Calculated properties

At the hybrid DFT (HSE06) level, tetragonal Co1 Cs2 Np1 O6 (I4/mmm) shows a calculated band gap of 2.04 eV. At the hybrid DFT (HSE06) level, cubic Co1 Cr2 Se4 (Fd-3m) shows a calculated band gap of 1.08 eV. At the hybrid DFT (HSE06) level, InCmSe2 (R-3m) shows a calculated band gap of 1.24 eV. According to hybrid DFT (HSE06), triclinic Rb2Ni(H2P2O7)2·2H2O (P-1) has a calculated band gap of 6.25 eV. According to hybrid DFT (HSE06), OsOF5 (Pna21) has a calculated band gap of 2.77 eV. At the r2SCAN+U level, monoclinic O22 V9 (P21) shows a calculated band gap of 0.77 eV. According to hybrid DFT (HSE06), rhombohedral Ag1 P1 Si1 (R3m) has a calculated band gap of 1.37 eV. At the r2SCAN+U+rVV10 level, monoclinic Cl6 Cu1 Mn1 (C2/m) shows a calculated band gap of 0.32 eV.